Simulation summary

Q: What does GGA-PBE give for BiLaBa2O6 [P2_1/c, No. 14]?
A: The mean atomic volume is 17.4 A^3/atom.

Task: estimate the r²SCAN+U result for SnMnLi2O4 [I-4m2, No. 119].
Answer: computed bandgap 1.18 eV

Task: estimate the r2SCAN meta-GGA result for Os3Ni2Ti3Hf2 [P4mm, No. 99].
Answer: computed bandgap 0.00 eV

Task: estimate the HSEsol result for GaNaRb2As2 [Ibam, No. 72].
Answer: computed smallest valence-to-conduction band separation at the same k-point 1.54 eV, density ρ 4.01 g/cc and signed distance to the hull of all other phases (positive above) -72 meV per atom

Q: What does r²SCAN+rVV10 give for CaSnO2(OH)2 [P21/c]?
A: The mean atomic volume is 10.2 A^3/atom.

Experimentally, MnFe2O4 (spinel, Fd-3m) has a density of 4.87 g/cm³ (X-ray density).
Q: What does PBE+U give for MnFe2O4 [Imma]?
A: The density ρ is 4.82 g/cc.

Task: estimate the GGA-PBE result for full-Heusler MnRh2Si.
Answer: magnetization M 1.18 μB/atom

Task: estimate the DD-r²SCANH result for wurtzite lithium chloride.
Answer: bandgap difference (lowest direct − fundamental, DD-r2SCANH) 0.00 eV

Task: estimate the HSE06 hybrid DFT result for Nb3Ba2RbO10 [P1, No. 1].
Answer: computed bandgap 3.33 eV

Task: estimate the r²SCAN+U result for FeNiAg2O4 [C2/m, No. 12].
Answer: magnetization M 0.00 μB/atom

Q: What does HSE06 hybrid DFT give for Ga2MgTe4 [R-3m, No. 166]?
A: The computed bandgap is 0.60 eV.

Q: What does r2SCAN meta-GGA give for sodium hydrogen selenide [Ama2, No. 40]?
A: The magnetization M is 0.00 μB/atom.